First-principles data

FeB-type lanthanum monosilicide / r²SCAN / thermal pressure at 300 K (a) 2.0 MPa/K / thermal pressure at 300 K (b) 2.2 MPa/K / thermal pressure at 300 K (c) 1.9 MPa/K
Cu2P2Th (P-3m1, no. 164) / r²SCAN / highest polar longitudinal frequency 297 cm-1